HSE06 gives an O atom (bonded to 1 H at 1.02 Å, 1 Si at 1.75 Å and 1 Al at 1.85 Å; bonded to the added H; 0.5 Å into the amorphous SiO2 from the interface) at interstitial H (charge +1; 0.1 Å into the amorphous Al2O3 from the interface) in a stack of amorphous Al2O3 on amorphous SiO2 (remark: one small model of the interface; includes a wider rearrangement of the stack) an intrinsic-atomic-orbital (IAO) charge of O (ground state) of -0.79 e.
HSE06 gives an O atom (bonded to 1 C at 1.45 Å and 1 Si at 1.64 Å with an angle of 124°; 3.1 Å from the defect's centre; 1.1 Å into the amorphous SiO2 from the interface) at interstitial H (charge 0; spin moment 1 μB; 0.1 Å into the 4H-SiC from the interface) in a stack of SiO2 layer on the 4H-SiC(1-100) surface (remark: one small model of the interface) an intrinsic-atomic-orbital (IAO) charge of O (ground state) of -0.65 e.
HSE06 gives an O atom (bonded to 3 Ga at 1.86 to 1.95 Å; 2.5 Å from the defect's centre; 6.0 Å into the β-Ga2O3 from the other interface) at an O vacancy (charge 0; 6.0 Å into the β-Ga2O3 from the interface) in a stack of amorphous-Al2O3/β-Ga2O3(-201) stack (remark: one small model of the interface; the glass has partly ordered) an intrinsic-atomic-orbital (IAO) charge of O (ground state) of -0.76 e.
HSE06 gives an O atom (bonded to 3 Al at 1.74 to 1.85 Å; 2.9 Å from the defect's centre; 1.3 Å into the amorphous Al2O3 from the interface at the N face (000-1) of Al0.25Ga0.75N) at an N dangling bond (backed by two Ga and one Al) with S in place of the N (charge 0; 0.6 Å into the Al0.25Ga0.75N from the interface at the N face (000-1) of Al0.25Ga0.75N) in a stack of Al2O3 on Al0.25Ga0.75N(0001) (remark: one small model of the interface; the glass has partly ordered) an intrinsic-atomic-orbital (IAO) charge of O (ground state) of -0.90 e.
HSE06 on HSE06+D3(BJ) geometries predicts that an O atom (bonded to 3 Hf at 1.99 to 2.17 Å; 0.2 Å from the defect's centre; 6.2 Å into the amorphous HfO2 from the interface) at an O vacancy (charge +2; 6.4 Å into the amorphous HfO2 from the interface) in a stack of a-HfO2/ML-WSe2 (remark: one small model of the interface; includes a wider rearrangement of the stack; an unsure alignment; atoms move off their sites; the defect has rebonded away from its first site) has an intrinsic-atomic-orbital (IAO) charge of O (ground state) of -0.77 e.
HSE06 gives an added O atom (bonded to 2 Si at 1.62 to 1.65 Å with an angle of 131°; 0.1 Å into the Si from the interface) at interstitial O (charge 0; 0.1 Å into the Si from the interface) in a stack of SiO2 on Si(001) under 1.5% biaxial compression (remark: one small model of the interface) an intrinsic-atomic-orbital (IAO) charge of O (ground state) of -0.90 e.
HSE06 gives an O atom (bonded to 1 Si at 1.56 Å and 1 Hf at 2.00 Å with an angle of 126°; 4.0 Å from the defect's centre; 0.1 Å into the amorphous HfO2 from the SiO2/HfO2 interface nearest the channel's upper face) at an O vacancy (charge 0; 3.5 Å into the amorphous HfO2 from the SiO2/HfO2 interface nearest the channel's upper face) in a stack of HfO2/SiO2 on Si(001) (remark: one small model of the interface) an intrinsic-atomic-orbital (IAO) charge of O (ground state) of -0.86 e.
HSE06 predicts that an added O atom (bonded to 3 Hf at 2.08 to 2.27 Å; 2.7 Å into the amorphous HfO2 from the interface) at interstitial O (charge -2; 2.7 Å into the amorphous HfO2 from the interface) in a stack of a-HfO2/a-In3GaZn2O8 stack (remark: one small model of the interface; includes a wider rearrangement of the stack; atoms move off their sites) has an intrinsic-atomic-orbital (IAO) charge of O (ground state) of -0.80 e.
HSE06 predicts that an O atom (bonded to 2 Hf at 2.12 to 2.19 Å and 2 Zr at 2.14 to 2.29 Å; 2.4 Å from the defect's centre; 5.1 Å into the orthorhombic Hf0.5Zr0.5O2 from the interface) at an O vacancy (charge 0; 5.9 Å into the orthorhombic Hf0.5Zr0.5O2 from the interface) in a stack of orthorhombic Hf0.5Zr0.5O2(100) slab supported on non-crystalline SiO2 (remark: one small model of the interface; the alloy is an ordered stand-in) has an intrinsic-atomic-orbital (IAO) charge of O (ground state) of -0.78 e.
HSE06 gives an O atom (bonded to 3 Zr at 2.03 to 2.35 Å; 3.6 Å from the defect's centre; 1.7 Å into the amorphous ZrO2 from the interface) at interstitial H (charge -1; 4.0 Å into the amorphous ZrO2 from the interface) in a stack of a-ZrO2/a-Al2O3 stack (remark: one small model of the interface; includes a wider rearrangement of the stack) an intrinsic-atomic-orbital (IAO) charge of O (ground state) of -0.80 e.
HSE06 predicts that an O atom (bonded to 2 Ga at 1.90 to 1.94 Å, 1 In at 2.17 Å and 1 Zn at 2.28 Å; 2.9 Å from the defect's centre; 1.7 Å into the amorphous InGaZnO4 from the interface) at an O vacancy with added N (charge -1; 2.2 Å into the amorphous InGaZnO4 from the interface) in a stack of atomistic model 2 of the all-amorphous SiO2-on-InGaZnO4 stack (remark: one small model of the interface; includes a wider rearrangement of the stack) has an intrinsic-atomic-orbital (IAO) charge of O (ground state) of -0.87 e.
HSE06 predicts that an O atom (bonded to 3 Al at 1.76 to 1.84 Å; 3.4 Å from the defect's centre; 2.3 Å into the amorphous Al2O3 from the interface) at a Ga dangling bond (backed by two As and one O) with added F (charge 0; 0.1 Å into the In0.5Ga0.5As from the interface) in a stack of Al2O3/cation-terminated In0.5Ga0.5As(001) (remark: one small model of the interface; the alloy is an ordered stand-in) has an intrinsic-atomic-orbital (IAO) charge of O (ground state) of -0.91 e.
HSE06 predicts that an O atom (bonded to 1 H at 0.97 Å and 2 Al at 1.83 to 1.90 Å; bonded to the added H; 1.7 Å into the amorphous Al2O3 from the interface) at W on In's site with added H (charge +4; at the interface) in a stack of amorphous-Al2O3/bixbyite-In2O3(001) stack (remark: one small model of the interface; includes a wider rearrangement of the stack) has an intrinsic-atomic-orbital (IAO) charge of O (ground state) of -0.77 e.
HSE06 on HSE06+D3(BJ) geometries predicts that an O atom (bonded to 3 Si at 1.76 to 1.78 Å; 5.0 Å from the defect's centre; 5.9 Å into the amorphous SiO2 from the interface) at an O vacancy (charge +2; 2.7 Å into the amorphous SiO2 from the interface) in a stack of a-SiO2/ML-MoS2 (remark: one small model of the interface; atoms move off their sites; not converged with the cell's size) has an intrinsic-atomic-orbital (IAO) charge of O (ground state) of -0.84 e.
HSE06 gives an O atom (bonded to 3 Al at 1.76 to 1.89 Å; 2.3 Å from the defect's centre; 1.9 Å into the amorphous Al2O3 from the interface) at an O vacancy (charge 0; 0.1 Å into the amorphous Al2O3 from the interface) in a stack of a-HfO2/a-Al2O3 stack (remark: one small model of the interface; a lower structure may be missing) an intrinsic-atomic-orbital (IAO) charge of O (ground state) of -0.92 e.
HSE06 gives an added O atom (bonded to 2 Al at 1.78 to 1.84 Å and 1 In at 2.12 Å; 0.3 Å into the amorphous Al2O3 from the interface) at interstitial O (charge -2; 0.3 Å into the amorphous Al2O3 from the interface) in a stack of a-Al2O3/a-InGaZn4O7 stack (remark: one small model of the interface; includes a wider rearrangement of the stack; atoms move off their sites) an intrinsic-atomic-orbital (IAO) charge of O (ground state) of -0.89 e.
HSE06 predicts that an O atom (bonded to 1 H at 0.97 Å and 3 In at 2.11 to 2.35 Å; bonded to the added H; 2.3 Å into the amorphous In2O3 from the interface) at an O vacancy with added NH (charge +5; spin moment 1 μB; 1.3 Å into the amorphous In2O3 from the interface) in a stack of a-HfO2/a-In2O3 stack (remark: one small model of the interface; includes a wider rearrangement of the stack; atoms move off their sites; the passivant doesn't stay bonded at the defect) has an intrinsic-atomic-orbital (IAO) charge of O (ground state) of -0.74 e.
HSE06 predicts that an O atom (bonded to 3 Al at 1.76 to 1.89 Å; 3.9 Å from the defect's centre; 4.3 Å into the amorphous Al2O3 from the interface at the C face (000-1) of 4H-SiC) at an O vacancy (charge 0; 2.1 Å into the amorphous Al2O3 from the interface at the C face (000-1) of 4H-SiC) in a stack of Al2O3 layer on the 4H-SiC(0001) surface (remark: one small model of the interface) has an intrinsic-atomic-orbital (IAO) charge of O (ground state) of -0.90 e.